Computed values

With r2SCAN, we obtain for IrTi8Al15O40 (space group No. 1) (gap: HSE06, wavelength: 589, thickness: 500) a calculated Kane energy at the minimum direct band gap of 0.00 eV.

Calculations on In7ScO12 (space group No. 148) (gap: HSE06, wavelength: 589, thickness: 500) with r2SCAN yield a calculated Kane energy at the minimum direct band gap of 0.00 eV.

Calculations on HfMnO3 (space group No. 161) (gap: HSE06, wavelength: 589, thickness: 500) with r2SCAN+U yield a calculated Kane energy at the minimum direct band gap of 0.46 eV.

Calculations on YKCs2H6 (space group No. 225) (gap: HSE06, wavelength: 589, thickness: 500) with r2SCAN yield a calculated Kane energy at the minimum direct band gap of 1.80 eV.

Calculations on Si5C5H2 (space group No. 156) (gap: HSE06, wavelength: 589, thickness: 500) with r2SCAN yield a calculated Kane energy at the minimum direct band gap of 0.03 eV.

With r2SCAN, we obtain for LaYO3 (space group R-3) (gap: HSE06, wavelength: 589, thickness: 500) a calculated Kane energy at the minimum direct band gap of 0.20 eV.

With r2SCAN+U, we obtain for ordered Na0.5Li0.5CaMnV2P3O12 (space group No. 1) (gap: HSE06, wavelength: 589, thickness: 500) a calculated Kane energy at the minimum direct band gap of 0.01 eV.